Simulation summary

| formula | functional | binding of SO2 [kJ/mol] | binding of N2O [kJ/mol] | density [g/cm³] | largest sphere that passes [Å] |
|---|---|---|---|---|---|
| Cd(pyrazine)[Pt(CN)4] | PBE-D4 | 65.2 | 34.1 | 1.81 | 3.7 |